DFT results

Task: estimate the r2SCAN50 result for SnLiRbBr₃Cl₃ (No. 1) (remark: doubtful: it includes the strain energy of another functional's geometry).
Answer: mixing enthalpy with respect to P312 RbLiSnCl₆ and P312 RbLiSnBr₆ 0.320 meV per atom